First-principles data

formula & system & functional & remark & activation barrier from the separately adsorbed reactants [eV] \\
\hline
the reaction CH3C(CH)N* + O* → CH3C(C)N* + OH* on Co(0001) & - & RPBE//rev-vdW-DF2 & - & 1.26 \\
the reaction Al(CH3)3I* + TiI3* → Al(CH3)2I* + Ti(CH3)I3* on Al-terminated γ-TiAl(110) & - & rev-vdW-DF2 & this method missed its lab check; the saddle is only one stage's, and another may be higher; a lower minimum lies just before the saddle; DFT didn't follow the whole path; a reactant or product has no intact minimum & 0.13 \\
conversion of adsorbed RhCl3 and adsorbed hydrogen into adsorbed RhCl2 and adsorbed HCl on Rh(111) & - & optB88-vdW//rev-vdW-DF2 & the same calculation in rev-vdW-DF2 missed its lab check; only an estimate, as no saddle converged & 1.23 \\
the reaction cyclo[C(C(CH2)(CH3))CHCHC(CH3)CHCH]* + O* → cyclo[C(C(CH)(CH3))CHCHC(CH3)CHCH]* + OH* on Ru(0001) & - & optB88-vdW//rev-vdW-DF2 & the same calculation in rev-vdW-DF2 missed its lab check & 1.63 \\
conversion of adsorbed WO2Cl2 and adsorbed silicon into adsorbed WO2Cl and adsorbed SiCl on W(110) & - & r2SCAN+rVV10//rev-vdW-DF2 & the same calculation in rev-vdW-DF2 missed its lab check; a pose with a barely broken bond is lower & 0.67 \\
MoO(OH)_ads + H_ads → MoO_ads + H2O_ads on Mo2N(001) (β phase, Mo/N-terminated) & - & rev-vdW-DF2 & this method missed its lab check; the program warned about an electronic state; the saddle is only one stage's, and another may be higher; DFT didn't follow the whole path & 2.28 \\
NH* + O* → OH* + N* on NbSi2 (10-12), Si-terminated surface & - & optB88-vdW//rev-vdW-DF2 & the same calculation in rev-vdW-DF2 missed its lab check; the surface itself rearranges & 1.20 \\
conversion of adsorbed Si2H6 and adsorbed chlorine into adsorbed SiH3SiH2 and adsorbed HCl on Cu(111) & - & optB88-vdW//rev-vdW-DF2 & the same calculation in rev-vdW-DF2 missed its lab check; an adsorbate has partly split & 1.16 \\
reaction TiNBr* + H* → TiN* + HBr* on N/Ti-terminated TiN(100) & - & optB88-vdW//rev-vdW-DF2 & the same calculation in rev-vdW-DF2 missed its lab check; freeing the products takes more than this barrier; only an estimate, as no saddle converged; a reactant or product has no intact minimum & 2.18 \\
reaction ScCl3* + H* → ScCl2* + HCl* on Al/Sc-terminated Al3Sc(111) precovered with 10.3 H per nm² & supercell area of 1.16 nm² & optB88-vdW//rev-vdW-DF2 & the same calculation in rev-vdW-DF2 missed its lab check on clean surfaces' barriers; the barrier may be far too high, as the path may not begin at the reactant's lowest pose; the layer rearranges into a higher form than its reference, and a lower one may exist; the saddle is mainly another motion than the bond's breaking & 2.65 \\
the reaction acac* + HCOOH* → Hacac* + HCOO* on Ir(111) & Hacac: acetylacetone (enol), acac: acetylacetonate & r2SCAN+rVV10//rev-vdW-DF2 & the same calculation in rev-vdW-DF2 missed its lab check & 0.07 \\
conversion of adsorbed CH3OH and adsorbed bromine into adsorbed CH3O and adsorbed HBr on Mo(111) & - & r2SCAN+rVV10//rev-vdW-DF2 & the same calculation in rev-vdW-DF2 missed its lab check & 1.75 \\
the reaction Al(CH3CH(CH2)CH3)3Cl* + Cu* → Al(CH3CH(CH2)CH3)2Cl* + Cu(CH3CH(CH2)CH3)* on Al-terminated θ-CuAl2(001) & - & rev-vdW-DF2 & this method missed its lab check; the surface itself rearranges; the saddle is only one stage's, and another may be higher; DFT didn't follow the whole path; the saddle is mainly another motion than the bond's breaking & 0.42 \\
surface reaction WF6* + H* → WF5* + HF* on the Si-terminated (112) surface of tetragonal WSi2 & - & r2SCAN+rVV10//rev-vdW-DF2 & the same calculation in rev-vdW-DF2 missed its lab check; only an estimate, as no saddle converged; further bonds break past the saddle & 1.71 \\
the reaction Si3H8* + Cl* → SiH3SiH2SiH2* + HCl* on Si-terminated C54-TiSi2(111) precovered with 10.3 Cl per nm² & 1.36 nm² cell & r2SCAN+rVV10//rev-vdW-DF2 & the same calculation in rev-vdW-DF2 missed its lab check on clean surfaces' barriers; the surface itself rearranges; the layer rearranges into a lower form than its reference; an adsorbed state may be short-lived; it may split as it lands; the layer has a lower arrangement that the search missed; the barrier may be too high, as the path starts above the reactants' lowest state; may include a further rebuilding of the surface & 3.38 \\
reaction Ti(N(CH3)2)2(C2H5)Cl* + H* → Ti(N(CH3)2)2Cl* + C2H6* on Al-terminated Al3Ti(110) & - & rev-vdW-DF2 & this method missed its lab check & 0.58 \\
the reaction MoH* + H* → Mo* + H2* on Si-terminated hexagonal MoSi2(10-11) & - & r2SCAN+rVV10//rev-vdW-DF2 & the same calculation in rev-vdW-DF2 missed its lab check; probably too high; only an estimate, as no saddle converged; the top lies below the separated reactants or products & 0.90 \\
the reaction H2O* + O* → 2 OH* on Ni(111) & - & rev-vdW-DF2 & this method missed its lab check; a lower minimum lies just before the saddle & 0.35 \\
the reaction Ni(tmeda)Cl2* + AlCl3* → Ni(tmeda)Cl* + AlCl4* on Al/Ni-terminated NiAl(110) & tmeda: tetramethylethylenediamine & optB88-vdW//rev-vdW-DF2 & the same calculation in rev-vdW-DF2 missed its lab check; the path may rise further; a lower minimum lies just before the saddle; only an estimate, as no saddle converged; further bonds break past the saddle & 0.37 \\
surface reaction MoI4_ads + H_ads → MoI3_ads + HI_ads on Si-terminated Mo3Si(110) & - & optB88-vdW//rev-vdW-DF2 & the same calculation in rev-vdW-DF2 missed its lab check; the barrier may be too low, as DFT didn't follow the whole path & 1.46 \\
conversion of adsorbed NH2 and adsorbed oxygen into adsorbed NH and adsorbed OH on Pt(111) & - & optB88-vdW//rev-vdW-DF2 & the same calculation in rev-vdW-DF2 missed its lab check & 0.99 \\
Langmuir–Hinshelwood step SiCH3(a) + H(a) → CH4(a) + Si(a) on the Si-terminated (011) face of PtSi (cell edges ordered b < a < c) & - & optB88-vdW//rev-vdW-DF2 & the same calculation in rev-vdW-DF2 missed its lab check & 2.07 \\
RhH* + H* → Rh* + H2* on RhAl(110) (mixed Al/Rh termination) & - & RPBE//rev-vdW-DF2 & only an estimate, as no saddle converged & 1.35 \\
surface reaction TaF2_ads + H_ads → TaF_ads + HF_ads on Si-terminated TaSi2(10-12) & - & optB88-vdW//rev-vdW-DF2 & the same calculation in rev-vdW-DF2 missed its lab check; the saddle is only one stage's, and another may be higher; DFT didn't follow the whole path & 1.57 \\